Simulation summary

Task: estimate the r²SCAN result for Nb$_6$MnSn (space group Pm-3).
Answer: unscreened free-electron (Drude) plasma energy 2.89 eV, lowest plasmon excitation energy 19.30 eV, Q$_{LSP}$ (−ε′/ε″) at 633 nm 0.31, solar absorptance at zero transmittance 35 %, VLT (10 nm film) 17 % and interband ε$_2$ averaged over 800–2500 nm 68

Task: estimate the r²SCAN result for Zr$_6$RuN (space group P-1).
Answer: unscreened free-electron (Drude) plasma energy 2.73 eV, lowest of the three principal unscreened plasma energies 2.48 eV, lowest plasmon excitation energy 16.33 eV, solar absorptance at zero transmittance 43 %, VLT (10 nm film) 20 % and hyperbolic bandwidth 0.00 eV

Task: estimate the r²SCAN result for ScPd$_2$AgAl$_2$ (space group P-3m1).
Answer: unscreened free-electron (Drude) plasma energy 5.79 eV, lowest of the three principal unscreened plasma energies 5.03 eV, lowest plasmon excitation energy 12.55 eV, Q$_{LSP}$ (−ε′/ε″) at 633 nm 0.74, solar absorptance at zero transmittance 34 % and VLT (10 nm film) 41 %

Task: estimate the r²SCAN result for HfTi$_2$Rh$_3$ (space group P4/mmm).
Answer: unscreened free-electron (Drude) plasma energy 3.86 eV, lowest of the three principal unscreened plasma energies 2.75 eV, lowest plasmon excitation energy 11.06 eV, solar absorptance at zero transmittance 43 %, VLT (10 nm film) 25 % and hyperbolic bandwidth 0.00 eV

Task: estimate the r²SCAN result for CrMnCo$_2$ (space group I4/mmm).
Answer: unscreened free-electron (Drude) plasma energy 3.07 eV, lowest of the three principal unscreened plasma energies 1.50 eV, lowest plasmon excitation energy 12.36 eV, solar absorptance at zero transmittance 40 %, VLT (10 nm film) 13 % and hyperbolic bandwidth 0.00 eV

Task: estimate the r²SCAN result for TiMo$_4$ (space group R-3m).
Answer: unscreened free-electron (Drude) plasma energy 5.78 eV, lowest of the three principal unscreened plasma energies 4.95 eV, lowest plasmon excitation energy 11.14 eV, Q$_{LSP}$ (−ε′/ε″) at 633 nm 0.04, solar absorptance at zero transmittance 34 % and VLT (10 nm film) 14 %

Task: estimate the r²SCAN result for LaYCo$_2$Sn$_2$C (space group Cm).
Answer: unscreened free-electron (Drude) plasma energy 3.34 eV, lowest of the three principal unscreened plasma energies 2.56 eV, lowest plasmon excitation energy 14.15 eV, solar absorptance at zero transmittance 51 %, VLT (10 nm film) 29 % and hyperbolic bandwidth 0.00 eV

Task: estimate the r²SCAN result for YMnCoC2 (space group I-4m2).
Answer: unscreened free-electron (Drude) plasma energy 2.80 eV, lowest of the three principal unscreened plasma energies 2.53 eV, lowest plasmon excitation energy 12.77 eV, solar absorptance at zero transmittance 47 %, VLT (10 nm film) 29 % and hyperbolic bandwidth 0.00 eV